Simulation summary

PBEsol ΔSCF on r2SCAN+rVV10 geometries run on clean β-Ga2O3(010) surface, surface Ga atom (bonded to 4 O; 0.7 Å below the adsorbate-free surface's top heavy atom) beside reacted H2 (split into H (on Ga) and H (on O)), at a coverage of 0.73/nm² (remark: its lab check passed, but had no case like this; the surface is metastable, as it has a lower form; other products may be lower) finished: XPS chemical shift of Ga 2p3/2 from the substrate component = 0.91 eV
r2SCAN ΔSCF on r2SCAN+rVV10 geometries run on bare GaN(10-10), surface Ga atom (bonded to 3 N, and to C of the adsorbate; 0.1 Å above the adsorbate-free surface's top heavy atom; one of 2 alike) beside reacted GaMe3 (split into CH3Ga (on Ga and N) and 2 × CH3 (on Ga)), coverage 1.01 per nm² (remark: its lab check passed, but had no case like this; other products may be lower) finished: XPS chemical shift of Ga 2p3/2 from the substrate component = -0.03 eV, Ga 2p3/2 CLS in the initial-state approximation, relative to the substrate peak = -0.12 eV, final-state contribution to the Ga 2p3/2 core-level shift relative to the substrate peak = 0.09 eV
PBEsol ΔSCF on r2SCAN+rVV10 geometries run on In0.5Ga0.5As(110) (clean surface), surface Ga atom (bonded to 2 As, and to O of the adsorbate; 0.8 Å below the adsorbate-free surface's top heavy atom) beside adsorbed atomic O, at a coverage of 0.69/nm² (remark: its lab check passed, but had no case like this; the alloy is an ordered stand-in; a bond of the surface opens) finished: XPS chemical shift of Ga 2p3/2 from the substrate component = 0.26 eV
PBEsol ΔSCF on r2SCAN+rVV10 geometries run on a-InGaZnO4 functionalized with OH at 6.9 groups/nm², surface Ga atom (bonded to 5 O; 4.8 Å below the adsorbate-free surface's top heavy atom) beside the adsorbed product of the step O-H* + O-Ta(NMe2)4* → (O)2Ta(NMe2)3* + HNMe2 (earlier: Ta(NMe2)5 binds at O-H and loses NMe2 as HNMe2), at a coverage of 0.86/nm² (remark: its lab check passed, but had no case like this; one small patch, and a learned potential made the glass; the surface is metastable, as it has a lower form; the product may have lower forms) finished: XPS chemical shift of Ga 2p3/2 from the substrate component = 0.01 eV